Simulation summary

formula, space group, case, theory, remark, result, lab value
monoclinic Cd₃Hg₂Te₅, Cm, "As substituting for Te (AsTe) (site 4 of 5), 1 in 15", r2SCAN, -, calculated widest band gap in the vicinity of the Fermi level 0.333 eV; calculated E_LUMO − E_HOMO 0.000 eV, -
orthorhombic TiIrO₄, Cmmm, "Al substituting for Ir (AlIr), 1 in 4", PBEsol, -, energy of substitution -5.75 eV, -
2H graphite (carbon), -, "two-dimensional crystal, 5 layers", rev-vdW-DF2, "doubtful: differences from other cells or methods may come from unequal k-meshes, smearings or other settings", cleavage energy 0.38 J/m2, -
trigonal Si₂CGe, P3m1, "neutral vacant Ge site (VGe) (site 2 of 3), 36-atom cell, from the pure elements", PET-OMat-S (machine-learned potential), -, energy of formation -0.67 eV, -
monoclinic W₄S₇Se, Pm, "neutral vacant S site (VS) (site 1 of 7), 24-atom cell, from the pure elements", LDA, doubtful: it includes the strain energy of another functional's geometry, energy of formation 3.68 eV, -
Fe3Co2Pt, P4/mmm, -, SevenNet-0 (machine-learned potential), -, "elastic stiffness constant C44 85.87 GPa; Poisson's ratio (Voigt–Reuss–Hill average) 0.315; speed of sound (longitudinal, polycrystalline) 4.420 km s⁻¹; S-wave velocity of the polycrystalline material 2.295 km s⁻¹; θD from the mean sound velocity 332.4 K", -
trigonal Mg₂ZnSi₃N₆, P31m, -, PET-OMAD-S (machine-learned potential), -, bulk modulus B 164 GPa, -
hexagonal Si₃As₃N(0001) surface, P6₃/m, 7.7 Å film, PBEsol, -, E_surf 0.42 J/m2, -
tetragonal WGeSi(110) surface, I4mm, 6.9 Å film, PW91, -, calculated bandgap energy 0.00 eV, -
orthorhombic HZO, Cmmm, -, PBE, -, cell volume per atom 12.7 A^3/atom, -
monoclinic Al₃GaPBi₂Sb, Cm, -, PBE, -, hole effective mass mh* harmonically averaged over directions 0.074 m_0, -
In5GaAs2P4, Pm, -, LDA, -, average distance between P and its 4 nearest neighbours 2.508 Å; average distance between As and its 4 nearest neighbours 2.562 Å, -
tetragonal tin monoxide, -, "two-dimensional crystal, 1 layer", PBE+D3(BJ), -, E_vac − E_CBM 2.37 eV, "SnO (P4/nmm): electron affinity 3.8 eV (printed film about 4 nm thick, UPS)"
orthorhombic Sc₂AlN₃, Immm, "Sn substituting for Sc (SnSc), 1 in 10", PBE, -, calculated widest band gap in the vicinity of the Fermi level 0.867 eV; calculated E_LUMO − E_HOMO 0.000 eV, -
ZrWTe8, P422, "(110) surface, 13.7 Å film", PBE, -, workfunction 3.97 eV, -
rock-salt HfN, Fm-3m, "(001) surface, 18.0 Å film", LDA, -, average DOS within approximately ±0.2 eV of the Fermi level 0.294 states/eV per atom, -
trigonal MgCd₂O₃(112̄0) surface, P3m1, 5.1 Å film, PBEsol, -, E_vac − E_CBM 4.34 eV, -
orthorhombic Ti₃NbC₂, Imm2, -, r2SCAN, -, E_f -0.73 eV per atom, -
beta-silicon carbide(110) surface, -, "6.2 Å film, hydrogen-capped", PBE, -, surface energy γ relative to the bulk crystal and gas-phase H₂ -0.176 J/m2, -
monoclinic Mg₂SiGeO₆, Cm, -, PBEsol, -, bulk modulus B 129 GPa, -
orthorhombic Co₇Cu₃, Amm2, "Ni substituting for Co (NiCo) (site 6 of 7), 14.3% Ni", LDA, -, average DOS within approximately ±0.4 eV of the Fermi level 1.029 states/eV per atom; spin polarization near the Fermi level -49.41 %; net spin magnetic moment per cell 9.523 μB; maximum spin magnetic moment on a single atom 1.532 μB, -
monoclinic GeSiN₂O(010) surface, Cc, 11.3 Å film, PBE0@PBE, -, E_vac − E_VBM 7.90 eV, -
trigonal W₄S₃Se₅, P3m1, "As substituting for Se (AsSe) (site 3 of 5), 1 in 15", r2SCAN+D3(BJ), doubtful, net spin magnetic moment per cell 0.242 μB; maximum spin magnetic moment on a single atom 0.037 μB, -
rhombohedral cadmium chloride, R3̄m, "two-dimensional crystal, 4 layers", r2SCAN+D3(BJ), -, mean nearest-neighbor separation 2.643 Å; out-of-plane distance between the outermost atoms 20.50 Å; average interlayer distance d 5.870 Å, -